[HSE06] N_O-F complex near the a-Al₂O₃/a-InGaZnO₄ interface, depth in a-InGaZnO₄ = 2.5 Å, relative to interface 1 (remark: one site in one model; includes a wider rearrangement of the stack; its depth differs with its charge; not checked against measurements): binding energy (positive if bound) relative to interstitial F 6.3 Å into the amorphous InGaZnO₄, Fermi level at the VBM of amorphous InGaZnO₄ = -2.29 eV, F dissociation energy to interstitial F 6.3 Å into a-InGaZnO₄, EF at mid-gap of a-InGaZnO₄ = 0.46 eV